compound	space group	case	method	remark	integrated spin magnetization in the atom's Voronoi volume [electrons]
monoclinic hafnium oxide	P2<sub>1</sub>/c, monoclinic	v<sub>O</sub>–Ba<sub>Hf</sub> center, charge +1, spin 1/2, on the O site with 3 Hf at a mean 2.08 Å, about C1 symmetry, nucleus: Hf with 7 O at 2.05 to 2.19 Å, 2.07 Å from the atom with the most spin	PBEsol on HSE06 geometries	this charge is never the stable one	-0.014